Cu6Ge [R-3m], (11-20) surface, ending in Cu6Ge over Cu6Ge
functional: DFT (r2SCAN)
work function: 4.9 eV